With vdW-DF-C09, we obtain for the (010) surface of TiGeSi (space group Imm2) (8.7 Å film) (remark: doubtful: it includes the strain energy of another functional's geometry) a surface energy of 1.91 J/m2.

Calculations on the (010) facet of β-platinous iodide (8.5-Å-thick slab) with PBE (remark: doubtful: it includes the strain energy of another functional's geometry) yield a surface energy of 0.32 J/m2.

With PBE, we obtain for the (001) surface of Ni (space group Fm-3m) (7.0 Å film) a surface energy of 2.25 J/m2. Experiment gives Ni (Fm-3m) a mean surface energy of 2.28 J/m² (crystal-vapor).

With PBEsol, we obtain for the (11-20) facet of ordered SnS0.5Se0.5 (space group R-3m, no. 166) (8.4-Å-thick slab) (remark: doubtful: it includes the strain energy of another functional's geometry) a surface energy of 0.29 J/m2.